r²SCAN run on PaCo2Ir [P4/mmm, tetragonal] finished: interband ε2 (3 eV) = 27, interband ε2 (5 eV) = 17
HSE06 run on K3Pd2O4 [Cmcm] finished: sizes of the largest moments within atomic spheres (Pd) = 0.32 μB, sizes of the largest moments within atomic spheres (O) = 0.12 μB
r²SCAN run on Sr2Bi2O7 [Imma, orthorhombic] finished: electrons per atom (filled shells, Bi 6s) = 1.0, band centre from the valence band top (filled shells, Bi 6s) = -8.54 eV, electrons per atom (filled shells, Bi 6p) = 1.1, band centre from the valence band top (filled shells, Bi 6p) = -3.72 eV, electrons per atom (filled shells, O 2p) = 5.1, band centre from the valence band top (filled shells, O 2p) = -1.68 eV
r²SCAN run on La6Ti3O5Se9 [C2/m, monoclinic] finished: mean Bader charge (La) = 1.97 e, mean Bader charge (Ti) = 1.82 e, mean Bader charge (O) = -1.31 e, mean Bader charge (Se) = -1.19 e
r²SCAN run on CaY3Ag4 [P4/mmm, tetragonal] finished: plasma frequency = 4.63 eV, rms Fermi velocity = 5.74 ×10⁵ m/s, resistivity times mean free path = 13.7 ×10⁻¹⁶ Ω m², lowest plasma frequency = 4.39 eV, highest plasma frequency = 4.74 eV, resistivity times mean free path along best axis = 12.9 ×10⁻¹⁶ Ω m²
r²SCAN run on MgTaPt6 [P4/mmm, tetragonal] finished: absorption of a small sphere in water (400 to 700 nm) = 7.7 μm²/μm³, absorption of a small sphere in water (700 to 1350 nm) = 2.8 μm²/μm³
HSE06 run on Ag2CdSiTe2Se2 [C2] finished: calculated band gap = 1.33 eV
r²SCAN run on ScCr2Al4 [I4/mmm, tetragonal] finished: permittivity at 633 nm (ε1) = 8.2, permittivity at 633 nm (ε2) = 24
r2SCAN+rVV10 run on Sn2OF2 [C2/m] finished: energy above hull = 15 meV/atom, cohesive energy = 4.35 eV/atom, density = 5.37 g/cm³, formation energy with spin-orbit coupling = -2.028 eV/atom [measured: density = 5.11 g/cm³ (single crystal, measured density)]
r²SCAN run on AgAu4 [I4/m, tetragonal] finished: field gradient Vzz (Ag) = -0.20 ×10²¹ V/m², field gradient's asymmetry (Ag) = 0.00
r2SCAN+rVV10 run on TbPaSe4 [C2/m, monoclinic] finished: nearest neighbours (Pa–Se) = 2.73 Å, nearest neighbours (Tb–Se) = 2.86 Å
r2SCAN+rVV10 run on RbLiReBr6 [P-31c, trigonal] finished: sizes of spin moments (with spin-orbit coupling, Re) = 1.92 μB
r2SCAN+U run on K2Fe(CO3)(PO4) [P2_1/m, monoclinic] finished: mean Bader basin volume (K) = 18.8 Å³, mean Bader basin volume (Fe) = 8.1 Å³, mean Bader basin volume (C) = 3.4 Å³, mean Bader basin volume (P) = 2.9 Å³, mean Bader basin volume (O) = 16.2 Å³
r²SCAN run on MgCoIn4 [Pmma, orthorhombic] finished: quadrupole coupling size (Co) = 5.88 MHz, highest NQR line (Co) = 1.23 MHz
r²SCAN run on Cu2In [Fd-3m, cubic] finished: formation energy = -0.04 eV/atom [measured: Cu2In (η, P63/mmc): formation enthalpy = -24 kJ/mol]
r²SCAN run on Ca7Mg2N6 [C2/m, monoclinic] finished: field gradient Vzz (Mg) = 0.95 ×10²¹ V/m², field gradient's asymmetry (Mg) = 0.78, quadrupole coupling size (Mg) = 4.58 MHz, highest NQR line (Mg) = 1.26 MHz